DFT results

| Crystal | Space group | Method | Lattice parameter a [Å] | c [Å] | Mass density [g/cm³] | Nearest-neighbor distance averaged over all atoms [Å] |
|---|---|---|---|---|---|---|
| RhBa2 | P6_3mc | r2SCAN | 4.525 | 14.63 | 4.831 | 3.056 |